{"formula": "LaPtAuSi2", "case": "(100) film, thickness ≈ 11 Å, indices referred to the ordered cell", "xc": "HISS+SOC", "theoretical VBM–CBM gap [eV]": 0.0}
{"formula": "MnAu3", "case": "(0001) film, approximately 9 Å thick, with Pd on the outermost Au sites", "xc": "r2SCAN", "theoretical VBM–CBM gap [eV]": 0.0}
{"formula": "Zr3RuZn2", "sg": "No. 164", "case": "(10-10) slab, t_film = 8.0 Å", "xc": "PBEsol", "theoretical VBM–CBM gap [eV]": 0.0}
{"formula": "CsCrSe2", "sg": "R-3m", "case": "(11-20) surface, 5.8 Å film", "xc": "PBEsol", "theoretical VBM–CBM gap [eV]": 0.0}
{"formula": "Lu2MoO6", "sg": "No. 121", "case": "(101) slab, t_film = 7.7 Å", "xc": "HISS", "theoretical VBM–CBM gap [eV]": 5.6}
{"formula": "Rh4PtAl5", "sg": "P4/mmm", "case": "(110) surface, 8.3 Å film", "xc": "HISS", "theoretical VBM–CBM gap [eV]": 0.0}
{"formula": "Mn2Co3PtNi2", "sg": "No. 65", "xc": "PBEsol+DMFT", "theoretical VBM–CBM gap [eV]": 0.0}
{"formula": "Si2Te2I", "sg": "No. 2", "case": "sheet, number of layers: 4", "xc": "mTASK", "theoretical VBM–CBM gap [eV]": 2.4}